Computed values

Calculations on CaPrCrO4 (Cmc21, #36) with derived from Berry phases under strain for piezoelectricity (r²SCAN+U, with HSE06's ε∞) yield a sensor FOM (clamped thin film) of 1.6 GV/m.